Calculated properties

SrIn$_5$O$_8$ [F$\bar{4}$3m, No. 216] by WC -> density of states within about 0.4 eV of the Fermi level 0.090 states/eV per atom
Sn3Pb2Si [P3m1] by PET-OMAD-S (machine-learned potential) -> shear modulus (Hill average) 14.06 GPa, Young's modulus (Hill average) 37.60 GPa, elastic constant C11 58.93 GPa, elastic constant C12 27.73 GPa, elastic constant C13 26.88 GPa, elastic constant C33 65.95 GPa
NbMoTe$_4$ [Amm2, No. 38] by r²SCAN+rVV10 -> energy of formation -0.4 eV/atom
HfWTi$_2$Si$_4$ [Pmm2, No. 25], 3 GPa by DFT-HSE06 -> calculated band gap 0.0 eV
Cd$_3$Be$_2$S$_5$ [Imm2, No. 44] by PET-OMat-S (machine-learned potential) -> volume 21 Å³/atom
Ti8MnWCo2 [C2/m] by DFT-PBEsol -> density of states within about 0.4 eV of the Fermi level 1.307 states/eV per atom
SrPtPb [P213], +3% biaxial strain in the (001) plane by DFT-PBEsol -> density of states within about 0.4 eV of the Fermi level 0.516 states/eV per atom, energy relative to the unstrained cell 10.37 meV/atom, mean in-plane stress, positive in tension 1.847 GPa
calcium selenite [P2$_1$/c, No. 14], -0.75% equibiaxial strain in (010) by DFT (LDA) -> calculated smallest direct gap 4.351 eV
TaRh [P21/m] by DFT-r2SCAN -> transverse speed of sound in a polycrystal 2.345 km/s, elastic Debye temperature 312.7 K
Mn2FeAl3 [P4/mmm], +1% biaxial strain in the (001) plane by PET-OMat-S (machine-learned potential) -> energy relative to the unstrained cell 0.565 meV/atom, mean in-plane stress, positive in tension 0.739 GPa
MgTaAu6 [P4/mmm], -2.4% biaxial strain in the (100) plane by PET-MAD-S 1.6 (machine-learned potential) -> volume 18 Å³/atom
SbI3Cl8 [P-1] by r²SCAN+D3(BJ) (remark: doubtful) -> hole mass (harmonic mean over directions) 3.389 m_e
Sn$_2$PbCdS$_4$ [Cmmm, No. 65] by rSCAN (remark: doubtful: it includes the strain energy of another functional's geometry) -> energy of formation -0.5 eV/atom
Cr$_2$MoZn$_{12}$ [I4/m, No. 87], in the Cr$_2$MoAu$_{12}$ lattice by DFT-PBEsol -> net moment 0.5 μB/atom
PtNi$_3$Cu$_3$Al [R3m, No. 160] by DFT-r2SCAN -> volume 12 Å³/atom
C8H20Cu2I2N4S4 [P-1], at 0.5 GPa by r²SCAN+D3(BJ) -> longest distance from I to its first shell of neighbours 2.638 Å, change in volume -3.522 %